VTiSiC₃ (P3m1), 1.5 GPa
functional: HSE06
mean density of states in a window of roughly ±0.2 eV centred on EF: 0.256 states/eV per atom

SnGe5Si2 (P3m1)
functional: r²SCAN
mean density of states in a window of roughly ±0.2 eV centred on EF: 0.042 states/eV per atom

Al₃Ni₂ (Immm), +1% isotropic strain within the (100) plane
functional: LDA
mean density of states in a window of roughly ±0.2 eV centred on EF: 0.432 states/eV per atom

Mg₃PtGa₃Ge₂ (P6̄2m)
functional: r2SCAN+rVV10
mean density of states in a window of roughly ±0.2 eV centred on EF: 0.167 states/eV per atom

Ba3LaO4 (C2/m), -4.5% biaxial strain in the (001) plane
functional: r²SCAN
mean density of states in a window of roughly ±0.2 eV centred on EF: 0.223 states/eV per atom
strain energy: 44.09 meV atom⁻¹
mean biaxial stress (tension positive): -8.343 GPa

Co2Ir (P-6m2)
functional: r²SCAN
remark: not the ground state
mean density of states in a window of roughly ±0.2 eV centred on EF: 0.817 states/eV per atom
spin polarization around the Fermi energy: -41.93 %
highest spin moment of any atom: 2.090 μ_B

Ca₂NbO₄ (I4/mmm)
functional: GGA-PBEsol
mean density of states in a window of roughly ±0.2 eV centred on EF: 0.385 states/eV per atom

NiCoO₂ (R3̄m)
functional: GGA-PBEsol
mean density of states in a window of roughly ±0.2 eV centred on EF: 0.541 states/eV per atom
average band velocity magnitude at EF: 2.129 10⁵ m/s